Formula  Space group  Case  Theory  Remark  Result  experiment
AlB2-type manganese diboride  P6/mmm  -  r²SCAN+rVV10  -  ΔEf -0.4 eV/atom  formation enthalpy = -94.2 kJ/mol (298 K)
WPdNi4  F-43m  -  r²SCAN+SOC  -  D(E) averaged from about 0.2 eV below to about 0.2 eV above EF 0.801 states/eV per atom  -
BaMg2As2O8  R-3  -  LDA  -  CBM effective mass 0.42 m_0  -
Ba2Tl2O5  Ima2  +2.4% biaxial strain in the (001) plane  B1WC  -  calculated band gap Eg 0.0 eV  -
SnSi3  P-4m2  at 0.5 GPa  HSE06  -  calculated band gap Eg 0.8 eV  -
CoPdNi2  P4/mmm  -  PBEsol  -  longitudinal acoustic velocity (polycrystalline average) 5.900 km/s; transverse wave speed cT in a polycrystalline solid 3.160 km/s; Debye temperature from elastic constants 464.6 K  -
Cd2Mg2S3Se  Pmm2  -  r²SCAN+D4  without LO-TO splitting  highest phonon wavenumber at q = 0 (without LO–TO splitting) 376 cm⁻¹  -
AlInGa4PAs5  Pmm2  -  r²SCAN  -  CBM effective mass 0.07 m_0  -
NiCu2Sn  Amm2  on the lattice of AgCu2Sn  LDA  -  D(E) averaged from about 0.2 eV below to about 0.2 eV above EF 0.564 states/eV per atom  -
W3Ru  Immm  -  r²SCAN  -  wavenumber of the lowest-lying optical phonon at the Brillouin zone centre (negative if imaginary) 99.02 cm⁻¹  -
LaYCu2Si2  P-3m1  -  PBEsol  -  wavenumber of the lowest-lying optical phonon at the Brillouin zone centre (negative if imaginary) 90.45 cm⁻¹; phonon resistivity ρph perpendicular to c at T = 300 K 28.00 uOhm cm; c-axis electron-phonon resistivity at 300 K 86.64 uOhm cm; electron-phonon coupling constant λ 0.273; conduction-electron mean free path at 300 K 9.196 nm  -
Sc2Au3Zn  P-3m1  -  PET-OMat-S (machine-learned potential)  -  volume 19 A^3/atom  -